Relaxed structures from a DFT study of HCOOH adsorbed on Ru(10-15) precovered with 2.4 Me-amd per nm²

They can include metastable forms and reference structures, such as a clean host or a free molecule. Learned potentials proposed many of the starting structures, and made any amorphous part.

A slab (C17H38N8O2Ru100), relaxed in rev-vdW-DF2 with the first 50 atoms held:
165
Lattice="14.2115 0 0 -6.4626 11.9131 0 0 0 25" pbc="T T F"
Ru 7.378 0.919 6
Ru 6.086 3.301 6
Ru 4.793 5.684 6
Ru 3.501 8.067 6
Ru 2.208 10.449 6
Ru 0.273 0.148 6.134
Ru -1.02 2.53 6.134
Ru -2.312 4.913 6.134
Ru -3.605 7.296 6.134
Ru -4.897 9.678 6.134
Ru 4.793 1.058 6.803
Ru 3.501 3.441 6.803
Ru 2.208 5.824 6.803
Ru 0.916 8.206 6.803
Ru -0.377 10.589 6.803
Ru 11.899 0.287 6.937
Ru 10.607 2.67 6.937
Ru 9.314 5.053 6.937
Ru 8.022 7.435 6.937
Ru 6.729 9.818 6.937
Ru 2.208 1.198 7.607
Ru 0.916 3.581 7.607
Ru -0.377 5.963 7.607
Ru -1.669 8.346 7.607
Ru -2.962 10.729 7.607
Ru 9.314 0.427 7.741
Ru 8.022 2.81 7.741
Ru 6.729 5.192 7.741
Ru 5.437 7.575 7.741
Ru 4.144 9.957 7.741
Ru -0.377 1.338 8.411
Ru -1.669 3.72 8.411
Ru -2.962 6.103 8.411
Ru -4.254 8.485 8.411
Ru -5.547 10.868 8.411
Ru 6.729 0.567 8.544
Ru 5.437 2.949 8.544
Ru 4.144 5.332 8.544
Ru 2.852 7.714 8.544
Ru 1.559 10.097 8.544
Ru 11.25 1.477 9.214
Ru 9.957 3.86 9.214
Ru 8.665 6.242 9.214
Ru 7.372 8.625 9.214
Ru 6.08 11.008 9.214
Ru 4.144 0.706 9.348
Ru 2.852 3.089 9.348
Ru 1.559 5.471 9.348
Ru 0.267 7.854 9.348
Ru -1.026 10.237 9.348
Ru 8.671 1.618 10.016
Ru 7.38 4.006 10.018
Ru 6.092 6.385 10.024
Ru 4.783 8.769 10.018
Ru 3.504 11.155 10.019
Ru 1.573 0.849 10.108
Ru 0.281 3.237 10.121
Ru -1.014 5.614 10.118
Ru -2.32 7.991 10.111
Ru -3.601 10.371 10.118
Ru 6.08 1.756 10.79
Ru 4.785 4.145 10.785
Ru 3.5 6.529 10.762
Ru 2.205 8.897 10.78
Ru 0.914 11.298 10.774
Ru 13.177 0.979 10.936
Ru 11.881 3.37 10.944
Ru 10.596 5.749 10.943
Ru 9.297 8.136 10.948
Ru 8.008 10.519 10.932
Ru 3.487 1.893 11.644
Ru 2.195 4.274 11.649
Ru -0.416 9.023 11.608
Ru 10.594 1.126 11.717
Ru 9.283 3.501 11.731
Ru 8.01 5.883 11.729
Ru 0.908 6.642 11.654
Ru 6.69 8.271 11.72
Ru 5.429 10.652 11.713
Ru -1.707 11.435 11.656
Ru 0.89 2.03 12.327
Ru -0.417 4.398 12.343
Ru -1.689 6.789 12.332
Ru -2.998 9.162 12.339
Ru -4.284 11.542 12.326
Ru 7.95 1.248 12.474
Ru 6.687 3.61 12.462
Ru 5.382 6.031 12.464
Ru 4.071 8.352 12.48
Ru 2.825 10.777 12.541
Ru 12.609 2.207 13.084
Ru 11.298 4.6 13.132
Ru 8.655 9.363 13.131
Ru 7.509 11.76 13.14
Ru 10.081 6.966 13.159
Ru 1.534 8.569 13.239
Ru 0.261 10.925 13.215
Ru 5.479 1.403 13.28
Ru 4.205 3.841 13.286
Ru 2.863 6.168 13.292
H -2.757 11.312 14.347
H 11.173 0.388 14.693
H 5.181 10.607 14.711
N 3.135 10.915 14.654
H 10.064 2.448 14.789
H 7.529 7.166 14.758
N 1.079 9.913 14.925
N 10.555 4.458 15.039
N 7.765 9.236 14.987
C 4.443 11.318 15.119
H 6.532 3.394 15.155
N 4.693 4.4 15.233
N 10.339 6.758 15.206
H -0.759 8.969 15.208
N 7.601 11.539 15.191
N 2.856 5.807 15.306
O 4.97 1.21 15.379
H 0.18 1.673 15.415
H 0.915 6.554 15.424
H -3.708 8.835 15.417
O -2.948 11.368 15.354
C 7.273 7.949 15.482
C 2.201 10.512 15.477
C 10.274 3.144 15.614
H 6.17 7.96 15.579
C 7.549 10.324 15.747
C 10.421 5.557 15.794
C 0.003 9.47 15.822
C 4.173 0.437 15.92
C 5.963 4.024 15.855
C 3.88 5.202 15.928
C -0.095 0.813 16.041
C -3.628 7.936 16.036
H 6.579 4.914 16.082
C 1.766 6.368 16.095
H 11.134 2.748 16.189
H 4.542 11.349 16.216
H 9.382 3.16 16.265
H -0.481 10.318 16.338
H 13.14 1.04 16.509
H 7.713 7.674 16.459
H -2.612 7.907 16.476
H 2.043 7.329 16.566
H 0.36 8.757 16.584
H 0.663 0.716 16.84
H 5.817 3.442 16.781
H 1.428 5.67 16.882
H -4.353 8.029 16.865
H 3.946 0.53 16.997
C 2.272 10.654 16.974
C 7.205 10.141 17.206
C 10.409 5.468 17.301
H 6.267 9.569 17.299
H 3.012 11.397 17.284
C 4.161 5.462 17.389
H 1.296 10.964 17.37
H 5.146 5.946 17.494
H 2.528 9.692 17.451
H 10.484 4.435 17.653
H 9.494 5.917 17.721
H -2.951 6.03 17.715
H 7.985 9.565 17.729
H 7.071 11.095 17.724
H 3.413 6.116 17.844
H 4.204 4.524 17.965

A slab (C17H38N8O2Ru100), relaxed in rev-vdW-DF2 with the first 50 atoms held:
165
Lattice="14.2115 0 0 -6.4626 11.9131 0 0 0 25" pbc="T T F"
Ru 7.378 0.919 6
Ru 6.086 3.301 6
Ru 4.793 5.684 6
Ru 3.501 8.067 6
Ru 2.208 10.449 6
Ru 0.273 0.148 6.134
Ru -1.02 2.53 6.134
Ru -2.312 4.913 6.134
Ru -3.605 7.296 6.134
Ru -4.897 9.678 6.134
Ru 4.793 1.058 6.803
Ru 3.501 3.441 6.803
Ru 2.208 5.824 6.803
Ru 0.916 8.206 6.803
Ru -0.377 10.589 6.803
Ru 11.899 0.287 6.937
Ru 10.607 2.67 6.937
Ru 9.314 5.053 6.937
Ru 8.022 7.435 6.937
Ru 6.729 9.818 6.937
Ru 2.208 1.198 7.607
Ru 0.916 3.581 7.607
Ru -0.377 5.963 7.607
Ru -1.669 8.346 7.607
Ru -2.962 10.729 7.607
Ru 9.314 0.427 7.741
Ru 8.022 2.81 7.741
Ru 6.729 5.192 7.741
Ru 5.437 7.575 7.741
Ru 4.144 9.957 7.741
Ru -0.377 1.338 8.411
Ru -1.669 3.72 8.411
Ru -2.962 6.103 8.411
Ru -4.254 8.485 8.411
Ru -5.547 10.868 8.411
Ru 6.729 0.567 8.544
Ru 5.437 2.949 8.544
Ru 4.144 5.332 8.544
Ru 2.852 7.714 8.544
Ru 1.559 10.097 8.544
Ru 11.25 1.477 9.214
Ru 9.957 3.86 9.214
Ru 8.665 6.242 9.214
Ru 7.372 8.625 9.214
Ru 6.08 11.008 9.214
Ru 4.144 0.706 9.348
Ru 2.852 3.089 9.348
Ru 1.559 5.471 9.348
Ru 0.267 7.854 9.348
Ru -1.026 10.237 9.348
Ru 8.671 1.617 10.015
Ru 7.38 4.006 10.018
Ru 6.092 6.385 10.024
Ru 4.783 8.769 10.02
Ru 3.505 11.152 10.02
Ru 1.573 0.848 10.108
Ru 0.282 3.236 10.121
Ru -1.013 5.614 10.118
Ru -2.32 7.991 10.11
Ru -3.601 10.371 10.118
Ru 6.081 1.756 10.79
Ru 4.786 4.145 10.784
Ru 3.5 6.529 10.762
Ru 2.207 8.899 10.783
Ru 0.912 11.299 10.772
Ru 13.177 0.979 10.935
Ru 11.882 3.371 10.943
Ru 10.596 5.749 10.943
Ru 9.298 8.136 10.948
Ru 8.008 10.518 10.932
Ru 3.487 1.892 11.645
Ru 2.195 4.273 11.649
Ru -0.416 9.024 11.606
Ru 10.595 1.125 11.715
Ru 9.284 3.501 11.73
Ru 8.011 5.882 11.729
Ru 0.909 6.642 11.655
Ru 6.69 8.27 11.721
Ru 5.429 10.65 11.715
Ru -1.707 11.434 11.655
Ru 0.889 2.028 12.327
Ru -0.415 4.397 12.342
Ru -1.689 6.789 12.332
Ru -2.998 9.161 12.339
Ru -4.286 11.541 12.327
Ru 7.949 1.247 12.474
Ru 6.687 3.609 12.462
Ru 5.382 6.031 12.465
Ru 4.074 8.352 12.482
Ru 2.823 10.783 12.544
Ru 12.609 2.207 13.081
Ru 11.303 4.6 13.129
Ru 8.656 9.361 13.131
Ru 7.502 11.755 13.139
Ru 10.082 6.963 13.159
Ru 1.535 8.56 13.242
Ru 0.263 10.917 13.212
Ru 5.479 1.402 13.28
Ru 4.205 3.839 13.286
Ru 2.863 6.168 13.292
H -2.766 11.322 14.355
H 11.308 0.167 14.506
N 3.109 10.938 14.656
H 10.185 2.412 14.788
H 7.543 7.157 14.759
N 1.057 9.912 14.924
N 10.574 4.445 15.039
N 7.77 9.228 14.986
H 6.535 3.413 15.163
N 4.683 4.394 15.236
N 10.337 6.744 15.206
H -0.898 9.245 15.203
C 4.383 11.363 15.2
N 7.595 11.53 15.188
N 2.829 5.778 15.301
H 5.072 10.503 15.267
O 4.992 1.203 15.382
H 0.156 1.668 15.41
H 0.872 6.485 15.395
H -3.716 8.821 15.423
O -2.937 11.368 15.366
C 7.283 7.94 15.482
C 2.241 10.377 15.465
C 10.33 3.124 15.613
H 6.179 7.946 15.575
C 7.552 10.316 15.746
C 10.423 5.542 15.793
C -0.029 9.505 15.824
C 4.201 0.427 15.93
C 5.954 4.03 15.863
C 3.852 5.178 15.93
C -0.108 0.805 16.038
C -3.63 7.92 16.04
H 6.556 4.928 16.101
C 1.71 6.295 16.081
H 11.181 2.773 16.227
H 9.41 3.105 16.227
H 4.286 11.837 16.192
H 0.224 8.616 16.427
H 13.128 1.022 16.512
H 7.72 7.668 16.461
H -2.613 7.892 16.475
H -0.317 10.326 16.505
H 1.959 7.245 16.589
H 0.656 0.716 16.832
H 5.81 3.44 16.785
H 1.368 5.566 16.837
H 9.86 8.009 16.872
C 2.53 10.211 16.935
H 3.999 0.507 17.012
H 3.519 9.751 17.079
C 7.23 10.134 17.211
C 10.396 5.451 17.3
H 6.322 9.521 17.324
C 4.111 5.425 17.397
H 1.781 9.589 17.434
H 2.55 11.19 17.44
H 5.088 5.92 17.52
H 10.439 4.417 17.651
H 9.491 5.925 17.712
H -2.951 5.989 17.723
H 8.043 9.601 17.73
H 7.059 11.087 17.72
H 3.348 6.065 17.849
H 4.159 4.482 17.964

A slab (C17H38N8O2Ru100), relaxed in rev-vdW-DF2 with the first 50 atoms held:
165
Lattice="14.2115 0 0 -6.4626 11.9131 0 0 0 25" pbc="T T F"
Ru 7.378 0.919 6
Ru 6.086 3.301 6
Ru 4.793 5.684 6
Ru 3.501 8.067 6
Ru 2.208 10.449 6
Ru 0.273 0.148 6.134
Ru -1.02 2.53 6.134
Ru -2.312 4.913 6.134
Ru -3.605 7.296 6.134
Ru -4.897 9.678 6.134
Ru 4.793 1.058 6.803
Ru 3.501 3.441 6.803
Ru 2.208 5.824 6.803
Ru 0.916 8.206 6.803
Ru -0.377 10.589 6.803
Ru 11.899 0.287 6.937
Ru 10.607 2.67 6.937
Ru 9.314 5.053 6.937
Ru 8.022 7.435 6.937
Ru 6.729 9.818 6.937
Ru 2.208 1.198 7.607
Ru 0.916 3.581 7.607
Ru -0.377 5.963 7.607
Ru -1.669 8.346 7.607
Ru -2.962 10.729 7.607
Ru 9.314 0.427 7.741
Ru 8.022 2.81 7.741
Ru 6.729 5.192 7.741
Ru 5.437 7.575 7.741
Ru 4.144 9.957 7.741
Ru -0.377 1.338 8.411
Ru -1.669 3.72 8.411
Ru -2.962 6.103 8.411
Ru -4.254 8.485 8.411
Ru -5.547 10.868 8.411
Ru 6.729 0.567 8.544
Ru 5.437 2.949 8.544
Ru 4.144 5.332 8.544
Ru 2.852 7.714 8.544
Ru 1.559 10.097 8.544
Ru 11.25 1.477 9.214
Ru 9.957 3.86 9.214
Ru 8.665 6.242 9.214
Ru 7.372 8.625 9.214
Ru 6.08 11.008 9.214
Ru 4.144 0.706 9.348
Ru 2.852 3.089 9.348
Ru 1.559 5.471 9.348
Ru 0.267 7.854 9.348
Ru -1.026 10.237 9.348
Ru 8.666 1.621 10.02
Ru 7.376 4.004 10.022
Ru 6.085 6.386 10.022
Ru 4.796 8.767 10.023
Ru 3.504 11.154 10.022
Ru 1.569 0.851 10.118
Ru 0.276 3.237 10.114
Ru -1.015 5.622 10.125
Ru -2.306 7.997 10.118
Ru -3.599 10.385 10.117
Ru 6.07 1.752 10.794
Ru 4.792 4.144 10.771
Ru 3.492 6.521 10.759
Ru 2.203 8.908 10.784
Ru 0.908 11.29 10.783
Ru 13.178 0.99 10.932
Ru 11.888 3.365 10.944
Ru 9.299 8.125 10.933
Ru 8.008 10.507 10.933
Ru 10.6 5.734 10.951
Ru 3.48 1.891 11.639
Ru 2.187 4.272 11.646
Ru 10.591 1.119 11.726
Ru 9.283 3.49 11.718
Ru 8.007 5.89 11.727
Ru 0.898 6.661 11.653
Ru 6.708 8.253 11.741
Ru -0.391 9.037 11.663
Ru 5.41 10.651 11.733
Ru -1.684 11.414 11.669
Ru 0.89 2.023 12.334
Ru -0.43 4.412 12.337
Ru -1.699 6.786 12.335
Ru -2.994 9.182 12.317
Ru -4.314 11.547 12.331
Ru 7.948 1.25 12.472
Ru 6.657 3.608 12.476
Ru 5.363 6.011 12.475
Ru 4.104 8.36 12.459
Ru 2.828 10.791 12.456
Ru 12.631 2.239 13.118
Ru 11.285 4.538 13.141
Ru 10.047 7.032 13.144
Ru 8.716 9.333 13.128
Ru 7.412 11.736 13.076
Ru 5.445 1.427 13.273
Ru 4.181 3.838 13.294
Ru 2.83 6.143 13.274
Ru 1.62 8.606 13.284
Ru 0.339 10.941 13.299
H -2.073 10.741 14.349
H 8.861 5.074 14.676
N 10.537 3.836 14.935
H 0.386 6.248 14.881
O 4.207 1.097 15.121
N 12.061 2.087 15.064
H 3.899 7.85 15.075
N 8.478 8.912 15.118
H 6.554 9.714 15.069
N 2.318 5.515 15.163
H -2.152 6.362 15.227
N -3.929 7.463 15.164
N 2.212 9.096 15.222
H 13.524 0.609 15.296
N 4.211 4.192 15.321
O -2.519 10.753 15.271
N 0.881 11.013 15.318
H 6.642 1.064 15.419
C 9.266 4.384 15.426
H 6.103 3.347 15.513
C 11.059 2.797 15.601
H 8.518 3.585 15.567
C 3.774 0.079 15.664
C 1.007 5.875 15.706
C 12.628 0.986 15.829
C 9.42 8.252 15.811
C 3.371 8.441 15.839
C 7.314 9.448 15.819
H 11.919 0.144 15.939
C 3.172 4.801 15.909
C -2.736 7.019 15.884
C 1.697 10.128 15.905
C 7.015 0.288 16.101
H 0.496 4.998 16.141
C 5.313 3.742 16.165
H -2.099 7.877 16.17
H 4.087 9.178 16.243
H 9.389 4.945 16.371
H 7.553 10.357 16.402
H 1.067 6.678 16.465
H 6.866 8.699 16.498
H 3.173 0.145 16.59
H 7.896 0.709 16.613
H 3.087 7.743 16.648
H 12.974 1.298 16.833
H 5.739 4.578 16.751
H -2.986 6.445 16.796
H 6.232 0.095 16.859
H 10.112 1.364 16.902
H 5.011 2.939 16.86
C 10.532 2.382 16.954
H 9.757 3.055 17.33
C 9.551 8.429 17.304
C 3.001 4.684 17.404
C 2.058 10.297 17.366
H -3.666 8.842 17.537
H 2.942 10.947 17.493
H 11.348 2.354 17.692
H 2.971 3.627 17.712
H 8.796 9.11 17.707
H 2.089 5.176 17.755
H 9.471 7.466 17.834
H 2.295 9.332 17.827
H 3.859 5.144 17.92
H 1.233 10.75 17.927

A slab (C17H38N8O2Ru100), relaxed in rev-vdW-DF2 with the first 50 atoms held:
165
Lattice="14.2115 0 0 -6.4626 11.9131 0 0 0 25" pbc="T T F"
Ru 7.378 0.919 6
Ru 6.086 3.301 6
Ru 4.793 5.684 6
Ru 3.501 8.067 6
Ru 2.208 10.449 6
Ru 0.273 0.148 6.134
Ru -1.02 2.53 6.134
Ru -2.312 4.913 6.134
Ru -3.605 7.296 6.134
Ru -4.897 9.678 6.134
Ru 4.793 1.058 6.803
Ru 3.501 3.441 6.803
Ru 2.208 5.824 6.803
Ru 0.916 8.206 6.803
Ru -0.377 10.589 6.803
Ru 11.899 0.287 6.937
Ru 10.607 2.67 6.937
Ru 9.314 5.053 6.937
Ru 8.022 7.435 6.937
Ru 6.729 9.818 6.937
Ru 2.208 1.198 7.607
Ru 0.916 3.581 7.607
Ru -0.377 5.963 7.607
Ru -1.669 8.346 7.607
Ru -2.962 10.729 7.607
Ru 9.314 0.427 7.741
Ru 8.022 2.81 7.741
Ru 6.729 5.192 7.741
Ru 5.437 7.575 7.741
Ru 4.144 9.957 7.741
Ru -0.377 1.338 8.411
Ru -1.669 3.72 8.411
Ru -2.962 6.103 8.411
Ru -4.254 8.485 8.411
Ru -5.547 10.868 8.411
Ru 6.729 0.567 8.544
Ru 5.437 2.949 8.544
Ru 4.144 5.332 8.544
Ru 2.852 7.714 8.544
Ru 1.559 10.097 8.544
Ru 11.25 1.477 9.214
Ru 9.957 3.86 9.214
Ru 8.665 6.242 9.214
Ru 7.372 8.625 9.214
Ru 6.08 11.008 9.214
Ru 4.144 0.706 9.348
Ru 2.852 3.089 9.348
Ru 1.559 5.471 9.348
Ru 0.267 7.854 9.348
Ru -1.026 10.237 9.348
Ru 8.663 1.62 10.018
Ru 7.374 4.003 10.022
Ru 6.089 6.389 10.026
Ru 4.792 8.77 10.018
Ru 3.504 11.147 10.015
Ru 1.569 0.852 10.123
Ru 0.281 3.23 10.126
Ru -1.014 5.612 10.118
Ru -2.307 7.996 10.122
Ru -3.597 10.38 10.116
Ru 6.073 1.755 10.766
Ru 4.787 4.145 10.779
Ru 3.498 6.527 10.759
Ru 2.201 8.907 10.786
Ru 0.916 11.294 10.765
Ru 10.597 5.741 10.941
Ru 9.298 8.136 10.947
Ru 8.012 10.519 10.94
Ru 13.173 0.996 10.956
Ru 11.883 3.364 10.956
Ru -0.402 9.037 11.649
Ru -1.683 11.423 11.647
Ru 10.58 1.117 11.701
Ru 3.489 1.889 11.651
Ru 9.279 3.495 11.726
Ru 2.195 4.264 11.653
Ru 7.993 5.88 11.734
Ru 0.897 6.647 11.655
Ru 6.7 8.274 11.731
Ru 5.427 10.655 11.721
Ru 0.88 2.026 12.343
Ru -0.414 4.389 12.347
Ru -1.711 6.789 12.345
Ru -2.998 9.167 12.343
Ru -4.271 11.541 12.327
Ru 7.929 1.242 12.476
Ru 6.668 3.596 12.469
Ru 5.379 6.024 12.467
Ru 4.079 8.376 12.478
Ru 2.786 10.772 12.469
Ru 11.342 4.6 13.119
Ru 10.002 6.971 13.088
Ru 8.7 9.375 13.135
Ru 12.52 2.207 13.153
Ru 1.611 8.584 13.215
Ru 7.508 11.747 13.155
Ru 5.447 1.373 13.299
Ru 4.189 3.848 13.293
Ru 2.848 6.174 13.28
Ru 0.309 10.942 13.293
H 5.279 11.74 14.743
N 11.299 1.881 14.809
H 7.741 7.212 14.832
H -2.04 8.127 14.833
H 10.02 0.18 14.941
N 10.599 4.094 14.936
H 3.129 1.789 14.977
N 7.957 9.278 15.033
C 11.037 0.503 15.238
N 4.929 0.736 15.176
N 7.747 11.577 15.201
C 10.504 2.821 15.346
H 6.348 3.287 15.27
N 4.546 4.353 15.277
N 2.767 5.84 15.291
H 10.18 6.122 15.271
H 0.881 6.741 15.34
N 0.207 11.12 15.337
H 0.39 1.708 15.374
H 8.74 5.059 15.353
C 9.814 5.127 15.602
C 7.663 7.972 15.621
H 2.007 10.093 15.572
C 3.628 1.142 15.709
O -1.496 8.096 15.682
H 8.739 1.73 15.85
C 7.775 10.373 15.787
H 2.983 0.26 15.87
C 3.729 5.177 15.948
C -0.811 11.781 15.904
C 0.105 0.869 16.024
C 5.751 3.893 15.966
C 1.691 6.489 16.038
H 6.625 7.932 16.003
C 1.14 10.38 16.185
H 11.145 0.383 16.332
C 9.451 2.413 16.348
H 6.373 4.743 16.304
H 8.365 7.723 16.434
H 13.357 1.14 16.497
H 2.026 7.423 16.524
H 0.688 9.454 16.579
H 3.712 1.701 16.661
H 8.885 3.266 16.729
H 9.946 5.116 16.699
H 0.871 0.764 16.811
H 5.518 3.263 16.845
H 1.263 5.818 16.805
C -2.258 8.218 16.766
O -3.46 8.381 16.806
H 1.508 10.991 17.03
H 9.883 1.87 17.202
C 7.593 10.209 17.275
C -1.197 11.545 17.344
C 3.939 5.378 17.429
H -2.21 11.116 17.395
H 6.71 9.583 17.474
H 4.928 5.832 17.605
H -1.62 8.148 17.674
H 8.463 9.693 17.712
H 7.449 11.165 17.785
H 5.239 0.58 17.904
H 3.185 6.035 17.869
H -0.513 10.861 17.854
H 3.927 4.42 17.971
